First-principles data

gas-phase reaction TiCl3(NHEt) → TiHCl3 + HN=CHMe / transition-state theory on CCSD(T)//PBE0-D3(BJ) (remark: not checked against measurements; the saddle lies below the separated products) / log10 k_uni (s⁻¹) in the high-pressure limit at 200 °C -8.2 / log10 k_uni (s⁻¹) in the high-pressure limit at 300 °C -4.5 / log10 k_uni (s⁻¹) in the high-pressure limit at 400 °C -1.9
gas-phase reaction GaH2(NMe2) → GaH + HNMe2 / transition-state theory on ωB97M(2)//PBE0-D3(BJ) (remark: not checked against measurements) / log10 k_uni (s⁻¹) in the high-pressure limit at 200 °C -14.4 / log10 k_uni (s⁻¹) in the high-pressure limit at 300 °C -9.5 / log10 k_uni (s⁻¹) in the high-pressure limit at 400 °C -6.0
gas-phase reaction AlCl2(NHEt) → AlCl2(NH2) + C2H4 / transition-state theory on r²SCAN-D4//PBE0-D3(BJ) (remark: not checked against measurements) / log10 k_uni (s⁻¹) in the high-pressure limit at 200 °C -20.0 / log10 k_uni (s⁻¹) in the high-pressure limit at 300 °C -14.1 / log10 k_uni (s⁻¹) in the high-pressure limit at 400 °C -10.0
gas-phase reaction SbH2(OEt) → SbH2(OH) + C2H4 / transition-state theory on ωB97M-V//PBE0-D3(BJ) (remark: not checked against measurements) / log10 k_uni (s⁻¹) in the high-pressure limit at 200 °C -15.0 / log10 k_uni (s⁻¹) in the high-pressure limit at 300 °C -10.0 / log10 k_uni (s⁻¹) in the high-pressure limit at 400 °C -6.4
gas-phase reaction Ti(NHtBu)(OMe)3 → Ti(NH2)(OMe)3 + Me2C=CH2 / transition-state theory on r²SCAN-D4//PBE0-D3(BJ) (remark: not checked against measurements) / log10 k_uni (s⁻¹) in the high-pressure limit at 200 °C -16.7 / log10 k_uni (s⁻¹) in the high-pressure limit at 300 °C -11.4 / log10 k_uni (s⁻¹) in the high-pressure limit at 400 °C -7.7
gas-phase reaction AlMe2(tBu) → AlHMe2 + Me2C=CH2 / transition-state theory on ωB97M(2)//PBE0-D3(BJ) (remark: not checked against measurements) / log10 k_uni (s⁻¹) in the high-pressure limit at 200 °C -3.0 / log10 k_uni (s⁻¹) in the high-pressure limit at 300 °C -0.3 / log10 k_uni (s⁻¹) in the high-pressure limit at 400 °C 1.6
the gas-phase reaction GaMe2(NHEt) → GaHMe2 + HN=CHMe / transition-state theory on PBE0-D3(BJ) (remark: not checked against measurements; the saddle lies below the separated products) / log10 k_uni (s⁻¹) in the high-pressure limit at 200 °C -3.5 / log10 k_uni (s⁻¹) in the high-pressure limit at 300 °C -0.6 / log10 k_uni (s⁻¹) in the high-pressure limit at 400 °C 1.4
gas-phase reaction Si(iPr)(NMe2)3 → SiH(NMe2)3 + propene / transition-state theory on PBE0-D3(BJ) (remark: not checked against measurements) / log10 k_uni (s⁻¹) in the high-pressure limit at 200 °C -25.6 / log10 k_uni (s⁻¹) in the high-pressure limit at 300 °C -18.9 / log10 k_uni (s⁻¹) in the high-pressure limit at 400 °C -14.2